Computed values

Si(100)-(2×1), with one NH2 and one H on each dimer, and every NH2 on the same side of the row, band of the Si-N stretch of NH2 bonded to Si (mixed with the motion of the slab's own bonds; one mode per cell) at the reacting site before the step N-H* + SiMe3(NMe2) → N-SiMe3* + HNMe2, 1.2 nm² cell | r2SCAN+rVV10 (remark: not checked against measurements; this method's intensities are noisy on Si and Ge, and weak ones by twofold or more) | IR band intensity per simulation cell (electric field along the surface normal): 9.9 km/mol
a-SiO2 (4.1 OH/nm²), band of the Si-O stretch of OH bonded to Si (mixed with the motion of the slab's own bonds; one mode per cell) at the reacting site after the step O-H* + SiMe3Cl → O-SiMe2Cl* + CH4, 1.5 nm² cell | PBEsol (remark: not checked against measurements; one small patch, and a learned potential made the glass; the product may have lower forms; less sure, as it couples to atoms that were held; rough, from few k-points) | I_IR per cell (in-plane, x + y): 310 km/mol
hydroxylated α-Al2O3(0001) slab bearing 15.3 bridging OH per square nanometer of surface, band of the O-H stretch of hydrogen-bonded OH bonded to two Al (one mode per cell) at the reacting site before the step O-H* + SiMe3Cl → O-SiMe3* + HCl, 1.4 nm² cell | PBEsol (remark: not checked against measurements; rough, from few k-points) | I_IR per cell (in-plane, x + y): 700 km/mol
AlN(10-10) fully covered with Al–NH2 and N–H groups (one adsorbate per top-layer Al or N), band of the twist of NH2 bonded to Al and Hf (mixed with the bend of NH bonded to three Al; wag of NH2 bonded to Al and Hf; one mode per cell) at the reacting site after the step N-H* + HfCl4 → N-HfCl3* + HCl, 0.9 nm² cell | rev-vdW-DF2 (remark: not checked against measurements; the product may have lower forms) | IR band intensity per simulation cell (electric field along the surface normal): 25 km/mol
β-Si3N4(0001) with NH2 and NH coverages of 6.0 and 6.0 nm⁻², band of the scissor of NH2 bonded to Si (6 modes per cell) at the reacting site after the step N-H* + MoF6 → N-MoF5* + HF, 1.5 nm² cell | PBEsol (remark: not checked against measurements; the product may have lower forms; rough, from few k-points) | I_IR per cell (in-plane, x + y): 61 km/mol
Ge(110) covered with hydrogen except at the reacting site, band of the bend of GeH bonded to three Ge (2 modes per cell) at the reacting site before the step GeH4(g) → GeH3* + H* (at two bonded surface atoms (bare Ge and bare Ge)), 1.4 nm² cell | PBEsol (remark: not checked against measurements) | IR band intensity per simulation cell (electric field along the surface normal): 1.2 km/mol
hydroxylated monoclinic HfO2(-111), with 2.3 terminal OH and 2.3 bridging OH per nm², band of the Hf-Cl stretch of Cl bonded to Hf (one mode per cell) at the reacting site before the step (O)2HfCl2* + H2O → (O)2HfCl(OH)* + HCl (earlier: HfCl4 binds at O-H and loses Cl as HCl, then the grafted group loses Cl as HCl to another O-H), 1.3 nm² cell | PBEsol (remark: not checked against measurements) | IR band intensity per simulation cell (electric field along the surface normal): 4.6 km/mol